DFT results

When Co3Si [P63/mmc] (-3% uniaxial strain along [1-100]) is calculated with PBEsol+DMFT, the largest lasting moment of a d shell in the paramagnet is 0.288 μB, the largest instantaneous moment of a d shell is 1.436 μB and the mass enhancement of the quasiparticles is 1.526.
When FePt4Zn [P4/mmm] (-1.5% biaxial strain in the (001) plane) is calculated with PBEsol+DMFT, the largest lasting moment of a d shell in the paramagnet is 2.583 μB and the largest instantaneous moment of a d shell is 2.815 μB.
We ran PBEsol+DMFT on tetragonal CrFe3Ta4 [P4/mmm] and found that its largest lasting moment of a d shell in the paramagnet is 0.851 μB, its largest instantaneous moment of a d shell is 1.840 μB and its mass enhancement of the quasiparticles is 1.786.
We ran PBEsol+DMFT on tetragonal Cu2MgMnN [P4/mmm] (remark: not the ground state) and found that its largest lasting moment of a d shell in the paramagnet is 2.670 μB and its largest instantaneous moment of a d shell is 2.980 μB.
We ran PBEsol+DMFT on SrRuCuZn [R3m] and found that its largest lasting moment of a d shell in the paramagnet is 0.130 μB, its largest instantaneous moment of a d shell is 1.327 μB and its mass enhancement of the quasiparticles is 1.200.
When tetragonal CoLaPtSi2 [P4/nmm] is calculated with PBEsol+DMFT, the largest lasting moment of a d shell in the paramagnet is 0.356 μB, the largest instantaneous moment of a d shell is 1.414 μB and the mass enhancement of the quasiparticles is 1.466.
When trigonal GeMoO2 [P3m1] (keeping the MoSnO2 lattice) is calculated with PBEsol+DMFT, the largest lasting moment of a d shell in the paramagnet is 0.219 μB, the largest instantaneous moment of a d shell is 1.698 μB and the mass enhancement of the quasiparticles is 1.217.
When triclinic Co3Mn2Pt3ReV3 [P-1] (+1.5% (100) biaxial strain) is calculated with PBEsol+DMFT, the largest lasting moment of a d shell in the paramagnet is 2.029 μB and the largest instantaneous moment of a d shell is 2.737 μB.
When trigonal BaIrO6Rh [P312] is calculated with PBEsol+DMFT, the largest lasting moment of a d shell in the paramagnet is 0.043 μB, the largest instantaneous moment of a d shell is 1.282 μB and the mass enhancement of the quasiparticles is 1.011.
We ran PBEsol+DMFT on tetragonal CrFePt6 [P4/mmm] (-0.8% (110) biaxial strain) and found that its largest lasting moment of a d shell in the paramagnet is 3.558 μB and its largest instantaneous moment of a d shell is 3.796 μB.
When BaRhO6Br [P312] is calculated with PBEsol+DMFT, the largest lasting moment of a d shell in the paramagnet is 0.000 μB and the largest instantaneous moment of a d shell is 1.177 μB.
When cubic Br6CsKMo [F-43m] is calculated with PBEsol+DMFT, the largest lasting moment of a d shell in the paramagnet is 1.880 μB, the largest instantaneous moment of a d shell is 2.333 μB and the mass enhancement of the quasiparticles is 3.278.
When tetragonal Ge2Ti2W [P4/mbm] is calculated with PBEsol+DMFT, the largest lasting moment of a d shell in the paramagnet is 0.068 μB, the largest instantaneous moment of a d shell is 1.611 μB and the mass enhancement of the quasiparticles is 1.091.
We ran PBEsol+DMFT on cubic Al4CoMn4Rh7 [P-43m] and found that its largest lasting moment of a d shell in the paramagnet is 3.770 μB and its largest instantaneous moment of a d shell is 3.905 μB.
When trigonal AuCuIn2Ni2 [P3m1] is calculated with PBEsol+DMFT, the largest lasting moment of a d shell in the paramagnet is 0.085 μB, the largest instantaneous moment of a d shell is 0.950 μB and the mass enhancement of the quasiparticles is 1.288.
We ran PBEsol+DMFT on rhombohedral Al2C3Cr5 [R-3m] and found that its largest lasting moment of a d shell in the paramagnet is 0.689 μB, its largest instantaneous moment of a d shell is 2.046 μB and its mass enhancement of the quasiparticles is 1.593.